MgAu2SiS3Se in Cm, no. 8 by PET-OMat-S (machine-learned potential) -> heat of formation -0.48 eV atom⁻¹
Al3In4P4Sb3 in R3m, no. 160 by r²SCAN -> heat of formation -0.32 eV atom⁻¹
Ga4B3As7 in R3 by GGA-PBEsol -> heat of formation -0.08 eV atom⁻¹
ScPt2Ga7 in I4/mmm by GGA-PBEsol -> heat of formation -0.59 eV atom⁻¹
CsRbCd2Bi2 in P4mm by mBEEF (remark: doubtful: it includes the strain energy of another functional's geometry) -> heat of formation -0.38 eV atom⁻¹
NiMnSrGe2 in C2, no. 5 by r2SCAN+rVV10 -> heat of formation -0.49 eV atom⁻¹
Mo2WS4Te2 in P3m1, no. 156 by DFT-LDA (remark: doubtful: it includes the strain energy of another functional's geometry) -> heat of formation -0.73 eV atom⁻¹
PdTi4Hf2Sb in Pm, no. 6 by PET-OMat-S (machine-learned potential) -> heat of formation -0.32 eV atom⁻¹
LaCd5Sr4 in P4/mmm, no. 123 by GGA-PBEsol -> heat of formation -0.31 eV atom⁻¹
NiScNO in Pmmm, no. 47 by r2SCAN-L (remark: doubtful: it includes the strain energy of another functional's geometry) -> heat of formation -1.62 eV atom⁻¹
Ba2IrS6 in Fm-3m by MACE-MPA-0 (machine-learned potential) -> heat of formation -0.72 eV atom⁻¹
Hf2K2O5 in C2/m, no. 12 by MACE-MPA-0 (machine-learned potential) -> heat of formation -2.99 eV atom⁻¹
B7NP6 in R3m, no. 160 by r²SCAN -> heat of formation -0.39 eV atom⁻¹
Ag3NbSeTe3 in Ima2, Cm order with 42% unlike pairs by GGA-PBEsol -> heat of formation -0.25 eV atom⁻¹
TaLi3S3Te in R3m, no. 160 by GGA-PBEsol -> heat of formation -1.02 eV atom⁻¹
AgPt2Mg6 in P-3m1, no. 164 by MACE-MPA-0 (machine-learned potential) -> heat of formation -0.50 eV atom⁻¹